Simulation summary

OFR2 run on CuO (space group P42/mmc), Sn substituting for Cu, 1 in 16 (remark: doubtful: it includes the strain energy of another functional's geometry) finished: substitution energy E_sub = -0.2 eV
PET-OMat-S (machine-learned potential) run on PbCdSTe (space group R3m, No. 160) finished: softest optical mode frequency at q = 0 (negative if unstable) = 54.23 cm-1
DFT-r2SCAN run on Ta3In2Se6 (space group C2), neutral In-on-Ta antisite (site 2 of 2), 33-atom cell, from the pure elements (remark: doubtful: the cells may differ in a second way, such as a distortion that only some of them made, so their differences needn't come from the stated change) finished: formation energy = 2.6 eV
HSEsol run on InAlSe₂ (space group C2/c, No. 15), (001) slab, film thickness 12.3 Å finished: VBM depth below vacuum = 5.4 eV